compound; symmetry; system; method; remark; result
gas-phase reaction of AlH(CH3)2 with CH3CH(CH3)OH to form Al(CH3CH(CH3)O)(CH3)2 by proton transfer and H2 elimination; -; -; transition-state theory with Eckart tunneling on r²SCAN-D4//ωB97X-D3(BJ); "the same calculation in ωB97M-V missed its lab check on rates; overstated, as the saddle lies below the reactants"; "log10 k_HPL at 100 °C (k in cm³/molecule/s) -9.4; log10 k_HPL at 200 °C (k in cm³/molecule/s) -9.7; log10 k_HPL at 300 °C (k in cm³/molecule/s) -10.5; log10 k_HPL at 400 °C (k in cm³/molecule/s) -11.1"
Ti2AlC; P63/mmc; platinum diffusion via vacancies, on the Al sublattice, in a pair with one Al vacancy; r2SCAN; not checked against measurements; binding energy of the solute–vacancy pair (positive values mean binding) 0.25 eV
monoclinic ZrO2; P21/c; silicon incorporated on the zirconium sublattice, charge -1, C1 symmetry, local vibrational mode: the 2nd highest of 2, mainly a stretch of O-Si; r2SCAN; "its lab check passed, but had no case like this; may lie within the host's longitudinal optical band"; "harmonic wavenumber ν̃ 845 cm^-1; harmonic frequency with the defect's ²⁸Si replaced by ³⁰Si 839 cm^-1"
monoclinic HfO2; P21/c; indium incorporated on the hafnium sublattice next to sulfur incorporated on the oxygen sublattice, O site (3 × Hf, 2.04–2.14 Å), q = -1; r2SCAN; such values missed their lab check; "defect-induced change in the 1s binding energy of one oxygen atom 2.3 Å from the center of the defect (initial-state model, relative to the perfect crystal) -0.63 eV; initial-state O 1s BE shift vs. pristine bulk (one atom at 2.4 Å from the defect center, lower-valued of 2 distinct environments there) -0.60 eV; initial-state O 1s core-level binding energy shift relative to the pristine crystal for an atom 2.4 Å from the defect center (higher value of 2 inequivalent site types at that distance) -0.31 eV; defect-induced change in the 1s binding energy of one oxygen atom 2.5 Å from the center of the defect (initial-state model, relative to the perfect crystal) -0.72 eV; defect-induced change in the 1s binding energy of one oxygen atom 2.9 Å from the center of the defect (initial-state model, relative to the perfect crystal) -0.12 eV; defect-induced change in the 1s binding energy of one oxygen atom 3.2 Å from the center of the defect (initial-state model, relative to the perfect crystal) -0.04 eV"
amorphous ternary oxide containing gallium and zinc in a mole ratio of 1 to 5; -; "Zn atom (bonded to 4 O and 1 H; to 4 O without the defect; 1.78 Å from the defect) at interstitial H (charge -1; as H on metal; nearest metals Zn at 1.7 Å, Zn at 1.8 Å, Zn at 2.8 Å, Zn at 3.3 Å and Zn at 3.4 Å)"; r2SCAN; "such values missed their lab check; a learned potential made the glass; usually not the lowest form at this charge"; "⁶⁷Zn quadrupole coupling constant (C_Q) 15.0 MHz; EFG tensor asymmetry 0.24"
Br-substituted β-Si3N4(10-10) (4.5 N nm⁻² removed from the bare surface, 3 Br added per N removed); -; reaction N(surface) + 3 HBr(g) → 3 Br(surface) + NH3(g), surface unit cell of 1.32 nm²; HSE06//r²SCAN+rVV10; "not checked against measurements; a rebuilt layer, which a real surface needn't reach"; "coverage-averaged reaction energy, 0 → this coverage -3.45 eV; mean ΔE_rxn from 3.0 nm⁻² up to this coverage -3.01 eV"
hydrolytic Mo–N bond cleavage with H3O⁺ in acidic aqueous solution (oxidised molybdenum nitride surface modelled as a MoO2(OH)-NHMoO2OH cluster); -; 3 extra explicit H2O, [etchant] = 1 M, hydrolysis pathway; ωB97M-V/C-PCM//B3LYP-D4; "this method missed its lab check; the metal has fewer neighbors than in many solids, so may react far more easily than its film; the metal may hold too few waters; ωB97M-V's barriers on metals are below measured ones; forms with a further bridge, which can be much lower, were left out"; "Gibbs free energy barrier at 25 °C (largest rise from the reactants or any preceding minimum) 37.3 kJ mol⁻¹; log10 k (Eyring, per bond, k in s⁻¹, 25 °C, 1 M etchant) 6.3"
the reaction CH3OH* + F* → CH3O* + HF* on Ir(100); -; -; harmonic transition-state theory on RPBE//rev-vdW-DF2; -; log10 of the reverse rate coefficient in s⁻¹ per surface site at 300 °C, for unit coverages of the reacting species 9.7
SrF2(110) surface; Fm-3m; 16.4 Å fluorite-type slab cut with steps, 4.09 × 11.58 Å surface cell, the Sr at 2.04 Å below the outermost atom; r2SCAN; -; "q_Bader 1.72 e; shortest Sr-F interatomic distance 2.438 Å"
TiAl3; I4/mmm; He_{i} diffusion, slowest direction, parallel to [001]; PBEsol + harmonic transition-state theory on rescaled r²SCAN geometries and vibrations; "not checked against measurements; most of the impurity would be trapped at vacancies, so a measured diffusivity would be lower"; "log₁₀[D(100 °C)/(m² s⁻¹)] -16.8; log₁₀[D(400 °C)/(m² s⁻¹)] -11.5; log₁₀[D(800 °C)/(m² s⁻¹)] -9.1; apparent activation energy of the diffusion coefficient at 400 °C 0.88 eV; log10 of the diffusion pre-exponential factor D0 (m²/s) at 400 °C -5.0"
the reaction CO* → C* + O* on Hf/N-terminated HfN(100); -; -; harmonic transition-state theory on rev-vdW-DF2; "this method missed its lab check on barriers; the barrier may be too low, as DFT didn't follow the whole path"; "log10 of the forward rate constant in s⁻¹ at 200 °C 2.6; log10 of the forward rate constant in s⁻¹ at 300 °C 4.1; log10 of the forward rate constant in s⁻¹ at 400 °C 5.2; log10 of the reverse rate coefficient in s⁻¹ per surface site at 300 °C, for unit coverages of the reacting species 3.8; log10 of the reactive uptake coefficient per gas-surface collision at T = 300 °C -1.4"
α-AlF3; R-3c; Rh on Al's site; r2SCAN; this charge state isn't settled; "closest rhodium–fluorine distance, charge state -1 2.02 Å; Δr(Rh) from the lattice site, q = -1 0.00 Å; closest rhodium–fluorine distance, charge state -2 2.23 Å; Δr(Rh) from the lattice site, q = -2 0.00 Å"